First-principles data

MgO, F-B pair (F_O–B_Mg), charge -1, spin 1/2, about Cs symmetry, nucleus: Mg with 5 O at 2.02 to 2.42 Å and 1 B at 2.25 Å, 2.25 Å from the atom with the most spin by DD-PBE0 on HSE06 geometries (remark: the isotropic part lacks core polarization) => ²⁵Mg isotropic hyperfine coupling constant -49.2 MHz, axial component b of the ²⁵Mg hyperfine tensor (A∥ = A_iso + 2b) -2.41 MHz
4H-SiC, Sc-Mg pair (Sc_Si–Mg_Si), 4H polytype, charge -1, spin 1, on the hexagonal site of Si and the quasi-cubic site of Si, about C1 symmetry, nucleus: Mg with 4 C at 2.06 to 2.14 Å, part of the defect, 2.09 Å from the atom with the most spin by PBEsol on HSE06 geometries (remark: the ground state is unsure; the isotropic part lacks core polarization) => ²⁵Mg isotropic hyperfine coupling constant 2.48 MHz, axial component b of the ²⁵Mg hyperfine tensor (A∥ = A_iso + 2b) -1.23 MHz